Computed values

formula; space group; system; functional; remark; surface energy [J/m2]
NiAs-type TiSe; P63/mmc; (11-20) surface, 6.7 Å film; WC; doubtful: it includes the strain energy of another functional's geometry; 1.1